Calculated properties

| Compound | Case | Theory | Result |
|---|---|---|---|
| third intermediate in the aqueous cleavage of the Si-N bond of Si(NHSiH3)3-NH2 (a cluster model of silicon nitride) by HO2⁻ (keeping its O-O bond) | 3 further explicit waters, etchant at 1 mol/L, associative path; at this point: adduct | ωB97M-V/SMD//B3LYP-D4 | Si-N Wiberg bond order (bond to the leaving group) 0.38; intrinsic atomic orbital charge on the central Si 1.67 e; intrinsic atomic orbital charge on the leaving N -0.74 e |
| cubic diamond (C) | substitutional scandium (Sc_C), in its lowest form at each charge | HSE06 | change in formation energy at a hydrostatic volume change of -1.5% (charge 0) 570 meV; change in formation energy at a hydrostatic volume change of +1.5% (charge 0) -561 meV; change in formation energy at -2% biaxial strain in the (001) plane in the most favourable orientation (charge 0) 1252 meV; change in formation energy at +2% biaxial strain in the (001) plane in the most favourable orientation (charge 0) -1439 meV; change in formation energy at -1% strain under uniaxial stress along [110] in the most favourable orientation (charge 0) 204 meV; change in formation energy at +1% strain under uniaxial stress along [110] in the most favourable orientation (charge 0) -486 meV |